[r2SCAN+rVV10] Be-doped polar orthorhombic HfO2 (Pca2₁) with Be on 3.12% of cation sites and charge-compensating vacancies on 1.56% of O sites, zero pressure, one Hf31BeO63 SQS: mass density = 10.261 g/cm³, effective polar-mode frequency = 310 cm⁻¹
[r2SCAN-D4/SMD//B3LYP-D4] aqueous reaction SiF3(Si(SiH3)3) + H2O2 → SiF3(OSi(SiH3)3) + H2O, in pure water, 1 M undissociated molecules, continuum solvation only (remark: checked against only a few measurements): Δ_rG(25 °C) = -489.0 kJ/mol
[DD-r2SCAN] wurtzite GaN in P6_3mc, No. 186, nitrogen–gallium divacancy (v_N–v_Ga), total spin moment of 2 μB in the +2 charge state and 1 μB in the +1 charge state (remark: from an extrapolated curve; such barriers missed their lab check, and real ones can be far lower): electron capture barrier E_b (classical, CCD, initial charge state q = +2) = 1.74 eV
[r²SCAN] amorphous phase of InGaZnO4 (270 K/ps quench), 24 Ga atoms, quenched, defect-free, sample ID 6 (remark: not checked against measurements; a learned potential made the glass): initial-state Ga 1s core-level shift (CLS) from the mean binding energy of all Ga sites, averaged over the 18 with 4 O nearest neighbours = 0.00 eV, initial-state Ga 1s core-level shift (CLS) from the mean binding energy of all Ga sites, averaged over the 5 with 5 O nearest neighbours = 0.02 eV
[transition-state theory on r2SCAN+rVV10] hydroxylated (101) surface of α-cristobalite SiO2, 4.9 OH nm⁻², all single silanols, reaction O-SiH(NMe2)2* + H2O2 → O-Si(NMe2)2(OH)* + H2O (oxidant's insertion; following O-H* + SiH(NMe2)3 → O-SiH(NMe2)2* + HNMe2; the grafted Si is bonded to one O of the surface), periodic surface cell, 1.63 nm² (remark: not checked against measurements): log10 of the rate in s⁻¹ per unoccupied site for gas-phase reactant at 1 Torr crossing the barrier at 100 °C = 0.1, log10 of the rate in s⁻¹ per unoccupied site for gas-phase reactant at 1 Torr crossing the barrier at 200 °C = 0.4, log10 of the rate in s⁻¹ per unoccupied site for gas-phase reactant at 1 Torr crossing the barrier at 300 °C = 0.7, log10 of the rate in s⁻¹ per unoccupied site for gas-phase reactant at 1 Torr crossing the barrier at 400 °C = 0.9, log10 k (s⁻¹) for barrier crossing from the adsorbed state, 100 °C = 2.1, log10 k (s⁻¹) for barrier crossing from the adsorbed state, 200 °C = 4.5
[optB88-vdW on rev-vdW-DF2 geometries] bare Mo(110), ordered monolayer of the phosphonic acid C4H11O3P (R-PO(OH)2 → RPO3* + H2, R = butyl), 4.09 molecules per nm², 2 per cell (remark: this kind of calculation missed its lab check; such changes were mostly too negative; noisy by about 0.05 eV): ΔWF upon coating = -1.37 eV
[r²SCAN] F on O's site in amorphous In-Ga oxide (In:Ga = 3:1), charge -1, as a fluoride ion, with two electrons trapped near it, with F bonded to Ga at 1.85 Å, In at 2.39 Å (remark: a learned potential made the glass; in a larger cell the conduction band may take its electrons): highest harmonic frequency from a partial Hessian of the defect atoms only = 456 cm⁻¹, AIM charge q(F) of that atom = -0.81 e
[optB88-vdW//rev-vdW-DF2] surface reaction CHCCHCCHCHO(ads) + O(ads) → CHCCHCCHCO(ads) + OH(ads) on Ru(0001) (remark: the same calculation in rev-vdW-DF2 missed its lab check): activation energy relative to the separately adsorbed reactants = 1.57 eV
[rev-vdW-DF2//r2SCAN+rVV10] ZnEt2 adsorbed on bare rutile TiO2(110), molecularly adsorbed at 0.87 per nm² (remark: not checked against measurements; depends on the slab's thickness; at best metastable, as a reacted form is lower in r2SCAN+rVV10): E_ad (negative values indicate attraction to the surface) = -0.76 eV
[LDA] perovskite SrTiO3/LaAlO3 (111) superlattice, 2/2 cation-plane stacking, zero stress, P1 symmetry, pseudocubic a ≤ b ≤ c (remark: the same calculation in r2SCAN+rVV10 missed its lab check; functionals give different space groups; the cell is polar, so this may be a frozen ferroelectric's response; omits the quantum motion that keeps real SrTiO3 non-polar): a-axis soft-mode frequency = 38 cm⁻¹, frequency of the soft mode polarized along b = 152 cm⁻¹, ω_soft (E ∥ c) = 36 cm⁻¹, fraction of the a-axis ionic permittivity due to the soft mode = 0.12, soft-mode dielectric strength normalised to the sum over all polar phonons (E ∥ b) = 0.22, proportion of the ionic dielectric response along c arising from the soft phonon = 0.16
[r2SCAN+rVV10] Sm-doped polar orthorhombic ZrO2 (Pca2₁) with Sm on 12.5% of cation sites and charge-compensating vacancies on 3.12% of O sites, stress-free, one Zr28Sm4O62 SQS, monodomain, 1 = long axis, 3 = polarization direction with fluorite as the nonpolar reference (remark: not checked against measurements; a more distorted form of the stress-free polar phase is lower): piezoelectric strain constant d33 = -2.4 pm/V, piezoelectric strain constant d31 = 2.4 pm/V, piezoelectric strain constant d32 = -3.0 pm/V, piezoelectric strain constant d15 = 0.7 pm/V, piezoelectric strain constant d24 = 12.8 pm/V, effective thin-film piezoelectric constant d33,f, clamped in plane, along c = -2.71 pm/V
[ωB97M-V/SMD//B3LYP-D4] Si–F bond cleavage in SiH3-F by OH⁻ in aqueous solution, 3 additional explicit H₂O, etchant at 1 mol L⁻¹, associative reaction path (remark: this method missed its lab check; the change with temperature is unreliable; rough, as its top isn't a saddle): Gibbs free energy barrier at 80 °C (largest rise from the reactants or any preceding minimum) = 38.2 kJ/mol, common logarithm of the transition-state theory (TST) rate per bond per second in 1 molar etchant at 80 °C = 7.2